First-principles data

Sn diffusion by exchange with a vacancy in cubic NiAl [Pm$\bar{3}$m] (starting from Sn on Ni's site and a vacancy of Ni, whose lowest pair has Sn moved to Al's site) was studied in DFT-r2SCAN (remark: not checked against measurements; an upper bound; activation energies built on it missed their lab check), where its migration energy for three-dimensional diffusion equals 2.69 eV and its maximum saddle-point energy of the dopant-moving jumps, with the lowest dopant–vacancy pair as zero equals 1.49 eV. Within r2SCAN+rVV10//rev-vdW-DF2, Al(CH$_{3}$)$_{3}$* dissociation to Al(CH$_{3}$)$_{2}$* + CH$_{3}$* on the Al termination of θ-CuAl$_{2}$(001) at a precoverage of 6.8 I atoms nm⁻² (1.46 nm² cell) (remark: this method puts whole depositions too far uphill; the surface itself rearranges) is found to have a ΔE of reaction with adsorbates at infinite separation of -0.26 eV. Within r2SCAN-D4//rev-vdW-DF2, solid MnSn(C12H26N2)(C5H5)(CO)2 (C12H26N2 has SMILES CC([N-]C(C)(C)C)C(C)[N-]C(C)(C)C) (molecular crystal, space group P21/c, 4 formula units per primitive cell, an ordered model of a disordered crystal) (remark: the same calculation in rev-vdW-DF2 missed its lab check on differences between like compounds) is found to have a static sublimation energy without vibrational contributions of 128.7 kJ/mol, an enthalpy of sublimation at 298 K, estimated as the static sublimation energy minus 2RT of 123.8 kJ/mol and a D4 dispersion contribution to the static sublimation energy of 87.1 kJ/mol. The band of the symmetric Si-C stretch of CH3 bonded to Si (one mode per cell) at the reacting site after the step O-H* + SiMe3(NMe2) → O-SiMe3* + HNMe2 on (101) surface of α-cristobalite SiO$_{2}$ with 4.9 Q³ silanols/nm² (1.6 nm² cell) was studied in HSE06-D3(BJ) (remark: such values missed their lab check in r2SCAN+rVV10; the product may have lower forms; less sure, as it couples to atoms that were held), where its harmonic frequency ω equals 605 cm^-1. A surface Ga atom (bonded to 3 As, and to N of the adsorbate; 0.6 Å below the adsorbate-free surface's top heavy atom) beside intact adsorbed N2H4 on pristine In$_{0.5}$Ga$_{0.5}$As(110) (coverage 0.69 per nm²) was studied in HSE06 ΔSCF on r2SCAN+rVV10 geometries (remark: its lab check passed, but had no case like this; the alloy is an ordered stand-in; its calibration, in a metal, may not carry over), where its Ga 2p3/2 binding energy (referenced to the vacuum level of the adsorbate-free surface, calibrated to one measured line) equals 1121.79 eV. Within HSE06-D3//r2SCAN+rVV10, HNMe2 adsorbed on fluorinated hexagonal La2O3(0001), with 15.0 F per nm² (coverage 0.83 per nm², intact) (remark: not checked against measurements; one of several forms of this termination; the surface is metastable, as it has a lower form) is found to have an adsorption energy E$_{ads}$ (negative = exothermic) of -1.17 eV. Within RPBE//rev-vdW-DF2, the reaction Mo(acac)3(g) + 3 BH3(g) → Mo(s) + 3 BH2OC(CH3)(CHC(CH3)(O))(g) + 3/2 H2(g) (acac: acetylacetonate) (remark: this method missed its lab check, putting depositions too far uphill) is found to have a reaction energy (electronic) of -4.39 eV, a free energy change of the reaction at 200 °C, 1 bar of each gas of -4.48 eV, a free energy change of the reaction at 300 °C, 1 bar of each gas of -4.52 eV and a free energy change of the reaction at 400 °C, 1 bar of each gas of -4.56 eV. Cd on Ge's site in diamond-cubic Ge [Fd-3m] (at the measured lattice, charge -1, spin 1/2, about Cs symmetry, nucleus: Ge with 4 Ge at 2.44 to 2.45 Å, 3.92 Å from the atom with the most spin) was studied in DD-PBE0 on HSE06 geometries (remark: probably depends on the cell's size; sensitive to the k-mesh), where its integrated spin magnetization in the atom's Voronoi volume equals 0.022 electrons. Within HSE06 on r2SCAN geometries, an H that isn't a hydroxyl's at an O vacancy holding one H (charge 0; with one electron trapped on metals) in amorphous InGaZnO_x (In/Ga/Zn molar ratio 5/1/6) (remark: not checked against measurements; a learned potential made the glass; such forms are almost never the stable ones; most sites may ionize in a larger cell; some sites aren't minima in HSE06; some sites have a separate and much higher structure than the next lower charge's) is found to have an average isotropic ¹H HFCC for 14 sites of 75 MHz, an A$_{iso}$(¹H) (min. of 14 sites) of 6.0 MHz, a maximum isotropic hfc constant for ¹H (14 sites) of 322 MHz, a ¹H isotropic HFCC std. dev. (1σ, 14 sites) of 80 MHz, a mean isotropic hyperfine coupling constant of ¹H over the 3 sites bonded to 1 In and 1 Zn of 59 MHz and an isotropic ¹H hyperfine constant averaged over the 3 sites coordinated by 2 Zn of 55 MHz. Within r2SCAN ΔSCF on HSE06 geometries, an O atom (bonded to 1 H at 0.97 Å and 2 In at 2.10 to 2.22 Å; bonded to the added H; 3.0 Å into the amorphous In2O3 from the interface) at Al on In's site with added H (charge +1; 3.5 Å into the amorphous In2O3 from the interface) in a stack of all-amorphous HfO$_{2}$-on-In$_{2}$O$_{3}$ stack (remark: atoms' shifts narrowly missed their lab check; one small model of the interface; includes a wider rearrangement of the stack) is found to have a ΔE$_{B}$(O 1s) relative to the same atom in the defect-free system of 2.07 eV. An O atom (in C5H5MgO3; bonded to C and O; one of 2 alike) of the adsorbed product of the step O-Mg(C5H5)* + O3 → O-Mg(C5H5O3)* (earlier: MgCp2 binds at O-H and loses Cp as CpH) on MgO(111) after surface hydroxylation, with 13.1 OH/nm² in bridging positions (coverage 1.09 per nm²) was studied in PBEsol ΔSCF on r2SCAN+rVV10 geometries (remark: not checked against measurements; the product may have lower forms; less sure, as electrons probably drifted into a level that the hole pulls down), where its chemical shift ΔE$_{b}$ of the oxygen 1s binding energy relative to oxygen bonded to oxygen in O$_{3}$ vapour equals -5.55 eV. Within DFT-r2SCAN, an unsupported (11$\bar{2}$0) film with a thickness of 0.68 nm, made of hexagonal Ru [P6$_{3}$/mmc] (5 atomic layers, with 5 N atoms/nm² adsorbed in an ordered layer on the top face) (remark: magnetic here, unlike the bulk, perhaps spuriously; functionals differ widely on its moments) is found to have a DOS at E$_{F}$ per conductor atom of 1.22 states/(eV atom). Ni interstitial in a-ZnSnO$_{3}$ (Fermi level at mid-gap) was studied in DD-PBE0 on r2SCAN geometries (remark: not checked against measurements; a learned potential made the glass), where its most stable charge state equals 2 e. Within HSE06 on r2SCAN geometries, an O atom (bonded to 2 In and 2 Zn at 1.97 to 2.19 Å) in amorphous In-Ga-Zn oxide (In:Ga:Zn = 2:1:3) (defect-free, quenched sample 7) (remark: such values missed their lab check; a learned potential made the glass) is found to have a C_Q(¹⁷O) of -2.77 MHz. H_i defect in amorphous In-Sb oxide, cation ratio In:Sb = 5:1 (mean over sites) was studied in HISS (remark: a learned potential made the glass; not checked against measurements; in r2SCAN it would probably ionise first at some sites), where its minimum one-step diffusion barrier for H hopping between metal neighbors in the -1 charge state equals 0.61 eV. A Cl atom (bonded to Cl, and to Hf of the surface) of intact adsorbed Cl2 on clean ($\bar{1}$11)-oriented monoclinic HfO$_{2}$ surface (coverage 0.76 per nm²) was studied in HSE06 ΔSCF on r2SCAN+rVV10 geometries (remark: not checked against measurements; at best metastable, as a reacted form is lower; less sure, as electrons probably drifted into a level that the hole pulls down), where its chemical shift ΔE$_{b}$ of the chlorine 2p3/2 binding energy relative to chlorine bonded to chlorine in Cl$_{2}$ vapour equals -1.19 eV. Re interstitial in a-Cu$_{50}$Zr$_{50}$ (relaxed from the largest voids, mean over sites) was studied in RPBE on r2SCAN geometries (remark: not checked against measurements; a learned potential made the glass), where its solution energy relative to bulk Re equals 0.24 eV and its E$_{sol}$ at the TS of the minimum-barrier hop (vs. bulk Re) equals 1.00 eV. Within r2SCAN+rVV10, one H2O molecule in amorphous-phase La$_{2}$Si$_{2}$O$_{7}$ (at one cell's bottleneck, in a ring of 2 La, 4 Si and 6 O atoms, centred 1.7 Å from the nearest atom of the undisturbed glass, closest contact H to O 1.52 Å) (remark: not checked against measurements; a learned potential made the glass; for the intact gas, which may also react with the glass; a lower path may be missing) is found to have an overall permeation barrier along the optimal minimum-energy path (MEP) through the glass, referenced to the isolated gas species of 0.92 eV and a zero-point vibrational energy correction to the permeation barrier height of 0.13 eV. Within ωB97M-V//ωB97X-D3(BJ), the gas-phase ion-pair formation e⁻ + Hf(SiCl3)(NMe2)3 → Hf(SiCl3)(NMe2)2⁺ (rearranged) + NMe2⁻ + e⁻ (remark: not checked against measurements) is found to have a reaction threshold energy from thermochemistry at 0 K of 9.05 eV. Sn on Mo's site in 2H-MoTe2 [P63/mmc] was studied in DFT-HSE06, where its zero-phonon line energy E$_{ZPL}$ for capture of an electron by the defect with charge 0 equals 0.77 eV, its relaxation energy for electron capture in charge state 0 equals 0.02 eV, its free-to-bound emission peak (radiative electron capture, initial q = 0) equals 0.75 eV and its emission linewidth at 300 K for electron capture by the 0 charge state equals 0.07 eV. Within r2SCAN on HSE06 geometries, the C$_{Al}$-Ca$_{Al}$ associate in alpha-Al$_{2}$O$_{3}$ (charge +1, spin 1/2, about C1 symmetry, nucleus: O with 3 Al at 1.78 to 1.94 Å, 2.2 Å from the atom with the most spin) (remark: a lower, rearranged state exists) is found to have an e²qQ/h for ¹⁷O of 5.74 MHz and an integrated spin magnetization in the atom's Voronoi volume of 0.253 electrons. Within PW6B95-D3(BJ)//ωB97X-D3(BJ), the gas-phase ligand exchange Ti(N(CH3)2)3Cp + Si2H6 → TiH(N(CH3)2)2Cp + CH3N(CH3)SiH2SiH3 (remark: not checked against measurements) is found to have a ΔH‡(298 K) relative to separated reactants on the singlet surface of 38.8 kJ/mol. CH$_{3}$C(CH)(CH$_{3}$)NH$_{2}$* + O* -> CH$_{3}$C(C)(CH$_{3}$)NH$_{2}$* + OH* on W (110) was studied in r2SCAN+rVV10//rev-vdW-DF2 (remark: not checked against measurements), where its ΔE of reaction with adsorbates at infinite separation equals 0.52 eV. A Ga atom (bonded to 4 O at 1.82 to 1.98 Å) in amorphous InGaZnO_x (In/Ga/Zn molar ratio 3/1/1) (defect-free, quenched sample 5) was studied in HSE06 on r2SCAN geometries (remark: such values missed their lab check; a learned potential made the glass), where its ⁷¹Ga C_Q equals 27.2 MHz. Within r2SCAN with HSE06 band edges + a polaron self-interaction correction, Na$_{Mg}$ in orthorhombic MgZnO$_{2}$ [Pmc2$_{1}$] (an ordered alloy) (remark: such peaks were too low in GaN; this method missed its lab check on levels) is found to have a free-to-bound emission peak (radiative electron capture, initial q = 0) of 1.99 eV. Within r2SCAN+rVV10, the ligand transfer F* + SiCl(CH3)3 → Cl* + SiF(CH3)3, which hands Cl to a top Zn atom (originally bonded to 5 F) on ZnF$_{2}$(110) facet (1.65 nm² cell) is found to have a QTAIM charge of the reacting Zn atom in the transition state of 1.47 e, a QTAIM charge of the reacting F atom in the transition state of -0.81 e, a QTAIM charge of the reacting Si atom in the transition state of 2.89 e and a QTAIM charge of the reacting Cl atom in the transition state of -0.66 e. Within PBEsol ΔSCF on r2SCAN geometries, the Mg$_{B}$-H$_{i}$ associate in cubic BN (charge 0, atom: N with 1 H at 0.99 Å, 3 B at 1.59 to 1.60 Å and 1 Mg at 1.84 Å, 1.0 Å from the defect) (remark: such values missed their lab check) is found to have a N 1s binding energy shift with respect to the pristine bulk of 0.58 eV. Within DFT-r2SCAN, a Zn atom (with a share of the trapped electrons; neighbours O at 2.03, 2.04 and 2.07 Å; nearest metal In at 2.64 Å; 5.49 Å from the defect) at interstitial H (charge -1; as a hydroxyl; nearest metals Ga at 2.6 Å, Ga at 2.7 Å, In at 2.9 Å, Ga at 3.0 Å and Ga at 3.4 Å) in amorphous InGaZnO4 (remark: such values missed their lab check; a learned potential made the glass; metals trap two of the electrons, and in HSE06 such forms are almost never as stable as charge +1; includes a lasting rearrangement of the glass) is found to have a zinc-67 quadrupolar coupling C_Q of 19.9 MHz and an EFG asymmetry parameter η of 0.43. Within PBEsol on HSE06 geometries, the Mo$_{In}$-V$_{In}$ associate in bixbyite In$_{2}$O$_{3}$ [Ia$\bar{3}$] (charge +1, spin 1/2, on the In site with 6 O at a mean 2.18 Å and the In site with 6 O at a mean 2.19 Å, about C1 symmetry, nucleus: In with 6 O at 2.15 to 2.20 Å, 4.51 Å from the atom with the most spin) (remark: this charge is never the stable one; the isotropic part lacks core polarization) is found to have an A$_{iso}$(¹¹⁵In) of -40.1 MHz and a ¹¹⁵In dipolar hyperfine coupling T (A∥ = A$_{iso}$ + 2T) of 1.91 MHz. Within DFT-r2SCAN, Mo interstitial in a-GeSe (charge 0, mean over cells' lowest sites) (remark: a learned potential made the glass) is found to have a Bader charge on the Mo atom of 0.87 e and a net spin moment of 1 μB. Within RPBE ΔSCF on r2SCAN+rVV10 geometries, an N atom (in C6H18N3Sn; bonded to 2 C and Sn, and to Ta of the surface; one of 2 alike) of reacted Sn(NMe2)4 (split into C6H18N3Sn (on Ta) and C2H6N (on Ta)) on uncovered, distorted (100) face of TaN in its cubic phase (coverage 0.65 per nm²) (remark: its lab check passed, but had no case like this; the thin slab distorts; the surface is metastable, as it has a lower form; the slab is probably too thin, so it may be 0.4 eV off; other products may be lower) is found to have a N 1s core-level binding energy (CLBE, Fermi-level reference, aligned to one measured peak) of 399.18 eV and a N 1s binding energy shift relative to the substrate peak of 0.73 eV. Within DFT-r2SCAN, Rh$_{Ge}$ in tetragonal GeO$_{2}$ is found to have a Bader charge on Rh for defect charge state q = +1 of 1.90 e, a Bader charge on Rh for defect charge state q = 0 of 1.74 e and a Bader charge on Rh for defect charge state q = -1 of 1.48 e.